Calculated properties

Calculations on a surface O atom (bonded to 2 Hf, and to Hf of the adsorbate; 0.1 Å above the adsorbate-free surface's top heavy atom) beside intact adsorbed HfCp(NMe2)3 on pristine (-111) facet of m-HfO2 (θ = 0.76 nm⁻²) with PBEsol ΔSCF on r²SCAN+rVV10 geometries (remark: its lab check passed, but had no case like this) yield an O 1s core-level binding energy (CLBE, from the surface's pre-adsorption vacuum level, aligned to one measured peak) of 535.00 eV and a XPS chemical shift of O 1s from the substrate component of -0.66 eV.

Calculations on an O atom (in C5H13OSi; bonded to C and Si; accepting 2 H bonds from O) of the adsorbed product of the step O-SiMe2(NMe2)* + iPrOH → O-SiMe2(OiPr)* + HNMe2 (earlier: SiMe2(NMe2)2 binds at O-H and loses NMe2 as HNMe2) on α-cristobalite SiO2(101) with 4.9 single silanols per nm² (coverage 0.61 per nm²) with HSE06 ΔSCF on r²SCAN+rVV10 geometries (remark: its lab check passed, but had no case like this; the product may have lower forms) yield an O 1s core-level binding energy (CLBE, from the surface's pre-adsorption vacuum level, aligned to one measured peak) of 538.07 eV and a XPS chemical shift of O 1s from the substrate component of 0.12 eV.

Calculations on a surface O atom (bonded to H and 2 Al; donating an H bond to O; 2.5 Å below the adsorbate-free surface's top heavy atom) beside reacted MeSO3H (split into CH3O3S (on Al) and H (on O)) on non-crystalline Al2O3 carrying 7.2 OH per nm² of surface (θ = 0.90 nm⁻²) with PBEsol ΔSCF on r²SCAN+rVV10 geometries (remark: its lab check passed, but had no case like this; one small patch, and a learned potential made the glass; the surface is metastable, as it has a lower form; other products may be lower) yield an O 1s core-level binding energy (CLBE, from the surface's pre-adsorption vacuum level, aligned to one measured peak) of 538.02 eV and a XPS chemical shift of O 1s from the substrate component of 1.97 eV.

Calculations on a surface O atom (bonded to H and 3 Ti; donating an H bond to N; level with the adsorbate-free surface's top heavy atom) beside reacted N2O (split into N2 (with no bond to the surface) and O (on Ti)) on TiN(111) slab capped by a complete O plane in place of the next N plane, with one O–H bond per three capping O atoms (θ = 1.08 nm⁻²) with r²SCAN ΔSCF on r²SCAN+rVV10 geometries (remark: its lab check passed, but had no case like this; an idealized termination; other products may be lower) yield an EB(O 1s) (EF = 0, calibrated to one experimental line) of 532.49 eV.